First-principles data

Cs2GaBSe4 (space group C2, No. 5) by r²SCAN + spin-orbit coupling → valence-band spin splitting 8 meV, energy separation of the spin-split conduction bands 14 meV
K8Br5Cl3 (space group R-3m, No. 166) by r²SCAN + spin-orbit coupling → valence-band spin splitting 0.00 meV, α (VB spin splitting) 0.00 eV Å, energy separation of the spin-split conduction bands 0.00 meV, linear spin-splitting coefficient of the conduction band 0.00 eV Å
AgGeF5 (space group C2/c) by r²SCAN + spin-orbit coupling → valence-band spin splitting 0.00 meV, α (VB spin splitting) 0.00 eV Å, energy separation of the spin-split conduction bands 0.00 meV, linear spin-splitting coefficient of the conduction band 0.00 eV Å
FrMg4Bi2Sb (space group P4/mmm, No. 123) by r²SCAN + spin-orbit coupling → valence-band spin splitting 0.00 meV, α (VB spin splitting) 0.00 eV Å, energy separation of the spin-split conduction bands 0.00 meV, linear spin-splitting coefficient of the conduction band 0.00 eV Å